First-principles data

Compound; Space group; Case; Theory; Strain normal to the (0001) plane [%]
WSSe; R3m, no. 160; +0.5% biaxial strain in the (0001) plane; r2SCAN+D3(BJ); -0.252
Ir4P4Te3S; R3, no. 146; +1.5% biaxial strain in the (0001) plane; DFT-HSE06; -1.073